{"formula": "Al12NbTa2Ti", "sg": "Pmmm, orthorhombic", "case": "neutral Ta antisite on the Al site (site 6 of 6), 32-atom supercell", "xc": "DFT (PBE)", "remark": "doubtful: the average over energy may be far from the value at the Fermi level itself, and can even change the other way", "density of states N(E) averaged over approximately E_F ± 0.4 eV [states/eV per atom]": 0.294}
{"formula": "SnGe2Si3N8", "sg": "C2, monoclinic", "case": "In at the Si position (site 1 of 2), substituted fraction x = 1/6", "xc": "SevenNet-l3i5+D3(BJ) (machine-learned potential)", "substitution energy E_sub [eV]": 4.5}
{"formula": "Ni2Pt", "sg": "P-3m1, trigonal", "case": "Al at the Ni position, doped with 25% aluminum", "xc": "DFT-LDA", "density of states N(E) averaged over approximately E_F ± 0.4 eV [states/eV per atom]": 1.159, "spin polarization near the Fermi level [%]": -37.67, "net spin magnetic moment per cell [Bohr magnetons]": 1.36, "maximum site-projected spin moment [Bohr magnetons]": 0.701}
{"formula": "wurtzite BAs", "case": "Se at the As position, -2% biaxial strain in the (0001) plane, 1/18 doping", "xc": "DFT (PBEsol)", "remark": "doubtful", "net spin magnetic moment per cell [Bohr magnetons]": 0.246, "maximum site-projected spin moment [Bohr magnetons]": 0.010}
{"formula": "Ga2In3Te3Se2", "sg": "C2/m, monoclinic", "xc": "rev-vdW-DF2", "remark": "doubtful: it includes the strain energy of another functional's geometry", "formation energy from the elements [eV atom⁻¹]": -0.3}
{"formula": "Al4PBi2Sb", "sg": "I-42m, tetragonal", "xc": "PET-MAD-S 1.6 (machine-learned potential)", "mean atomic volume [Å³ per atom]": 28}
{"formula": "Al5Zn2", "sg": "C2/m, monoclinic", "xc": "MACE-MPA-0 (machine-learned potential)", "formation energy from the elements [eV atom⁻¹]": 0.0}
{"formula": "ZrTaWMoAl12", "sg": "Pmm2", "xc": "DFT (PBE)", "remark": "doubtful: it includes the strain energy of another functional's geometry", "mixing energy relative to Ta2WMoAl12 and Zr2WMoAl12 in the Pmmm structure [meV per atom]": -6.093}
{"formula": "Hg2CdTe3", "sg": "Imm2, orthorhombic", "case": "(0 1 0)-oriented surface, d_slab = 6.9 Å", "xc": "HSE06+D3(BJ)", "E_vac − E_CBM [eV]": 3.8}
{"formula": "SnMg3", "sg": "Cmmm, orthorhombic", "xc": "revPBE+D3", "density of states N(E) averaged over approximately E_F ± 0.4 eV [states/eV per atom]": 0.406}
{"formula": "Mo3NaSe3", "sg": "P63/m, hexagonal", "case": "(0001)-oriented surface, d_slab = 11.2 Å", "xc": "MACE-MPA-0+D3(BJ) (machine-learned potential)", "specific surface energy [J/m²]": 1.3}
{"formula": "Zr2CS MAX phase", "sg": "P63/mmc", "case": "(11-20) surface, 3.4 Å film", "xc": "r2SCAN+rVV10", "density of states N(E) averaged over approximately E_F ± 0.2 eV [states/eV per atom]": 0.593}
{"formula": "SnZrPbBaO6", "sg": "F-43m, cubic", "xc": "SevenNet-l3i5 (machine-learned potential)", "remark": "doubtful: the cell and its end members may not have kept one structure", "mixing energy relative to Ba2ZrSnO6 and Pb2ZrSnO6 in the Fm-3m structure [meV per atom]": 2.515}
{"formula": "Sn2NaAs2", "sg": "R-3m, rhombohedral", "case": "(11-20)-oriented surface, d_slab = 6.1 Å", "xc": "CHGNet 0.3.0 (machine-learned potential)", "specific surface energy [J/m²]": 0.2}
{"formula": "Ti2ZrN3", "sg": "P-3m1, trigonal", "case": "(10-10)-oriented surface, d_slab = 8.0 Å", "xc": "BLYP", "E_vac − E_F [eV]": 3.2}
{"formula": "GaLiO2", "sg": "P4/mmm, tetragonal", "case": "(1 1 0)-oriented surface, d_slab = 4.2 Å", "xc": "MACE-MPA-0 (machine-learned potential)", "specific surface energy [J/m²]": 0.2}